Calculated properties

Compound  Space group  Theory  K0 [GPa]
GaLiSTe  #9  HSE  37
Mg3InAlS6  R3m  PET-OMat-S+D3(BJ) (machine-learned potential)  59